Simulation summary

At the r2SCAN level, Sc3Ni (Cmcm) shows a volume of 21 Å3/atom.

At the r2SCAN+U level, Na₁₁V₄O₁₆ (Pm, No. 6) shows a density of 2.49 g/cm^3, an energy above the convex hull of competing phases of 56 meV atom⁻¹ and a Fermi-level density of states of 0.36 per eV per atom.

According to r2SCAN, LaAlN2 (Pnma) has a volume of 14 Å3/atom.

At the r2SCAN+rVV10 level, CaTa2O5(OH)2 (Amm2) shows a density of 5.85 g/cm^3, an energy above the convex hull of competing phases of 81 meV atom⁻¹ and a cohesive energy of 6.31 eV per atom.

According to r2SCAN, Si₃₃C₃₁ (1 1 0) (Pm, No. 6) has an E_surf of 2.3 J/m2.

At the r2SCAN+rVV10 level, Ca₃GeTe₄ (213̄1) (R3m, No. 160) shows an E_surf of 0.6 J/m2.

At the rev-vdW-DF2 level, GeC₁₁F₂₄ (Pc, No. 7) (non-spin-polarized) shows a formation energy per atom of -1.2 eV per atom.

At the r2SCAN level, Sm₆Ni₁₆AlSi₆ (Fm3̄m, No. 225) shows a shear modulus G of 60 GPa and a Young's modulus (Y) of 157 GPa.

At the r2SCAN+rVV10 level, GaTaF6 (P2/c) shows a net spin moment of 0.0 Bohr magnetons per atom.

At the r2SCAN level, Ba₂HfZrO₆ (Fm3̄m, No. 225) shows a formation energy per atom of -3.6 eV per atom.

At the r2SCAN level, PbB2O4 (P2/c) shows a shear modulus G of 25 GPa and a Young's modulus (Y) of 65 GPa.

At the r2SCAN+U level, GdTiSiO₅ (Pbam, No. 55) shows a bulk modulus B of 194 GPa.

According to r2SCAN, Ni₉SiB₂ (Pnma, No. 62) has a net spin moment of 0.0 Bohr magnetons per atom.

According to r2SCAN+U, NaCu₃O₄ (Pm3̄n, No. 223) has a largest site-resolved magnetic moment of 0.47 μ_B, a magnetic polarization J of 0.07 T, an absolute value of the spin polarization at E_F of 47 % and a magnetic energy difference ΔE = E_other − E_FM (lowest-energy other order) of -19 meV per magnetic atom.

At the HSE06+D3 level, Ti₁₃P₂S₂₇ (P3, No. 143) shows a calculated band gap E_g of 0.3 eV.

At the r2SCAN+rVV10 level, CsRbIn₂Sb₂Te₂ (P1̄, No. 2) shows a density of 4.93 g/cm^3, an energy above the convex hull of competing phases of 43 meV atom⁻¹ and a cohesive energy of 2.85 eV per atom.

According to r2SCAN, tin(IV) selenite (Sn(SeO₃)₂) (Pa3̄, No. 205) has a volume of 15 Å3/atom.

At the r2SCAN+rVV10 level, Al2SnS4 (Cccm) shows a density of 3.20 g/cm^3 and a cohesive energy of 4.34 eV per atom.

At the r2SCAN+rVV10 level, the (010) surface of LiAl2SbTe2 (Cmc21) shows an E_surf of 0.2 J/m2.

According to r2SCAN, titanium dioxide (TiO₂) (Pnma, No. 62) has a density of 3.78 g/cm^3 and a cohesive energy of 6.71 eV per atom. Measurements on TiO2 (phase not stated) find a density of 4.17 g/cm³ and a cohesive energy of 1916 kJ/mol, or 6.6193 eV per atom (atomization enthalpy from thermochemical formation enthalpies).

At the RPBE level, Sm₂Mg₂NiCuBi₄ (011̄8) (R3m, No. 160) (remark: relaxed again to a volume 12% larger than its try's) shows an E_ads(H) from RPBE of -0.14 eV.

At the HSE06 level, ZnGa₂GeP₄ (I4̄2m, No. 121) shows a calculated E_g^dir of 2.16 eV and a calculated band gap including spin-orbit coupling of 2.03 eV.

At the r2SCAN level, zirconium(IV) nitride (Zr₃N₄) (C2/c, No. 15) shows a density of 5.75 g/cm^3, an energy above the convex hull of competing phases of 62 meV atom⁻¹ and a cohesive energy of 6.92 eV per atom. As measured, Zr3N4 (cubic (c-Zr3N4), I-43d) has a density of 7.15 g/cm³.

According to G0W0 from r2SCAN, Y₃BiS₆ (C2/m, No. 12) has a calculated G₀W₀ gap of 2.91 eV.